CaSnO3/PbTiO3 on a (001) SrTiO3 substrate; a dielectric-dependent hybrid + SOC; ΔE_v (first layer relative to the second layer): -1.86 eV; calculated bandgap of the first layer: 5.19 eV; calculated bandgap of the second layer: 2.41 eV
β-Al0.5Ga1.5O3/β-AlGaO3 on β-AlGaO3(001); a dielectric-dependent hybrid + SOC (remark: this method failed a lab check: barrier for holes); ΔE_v (first layer relative to the second layer): 0.157 eV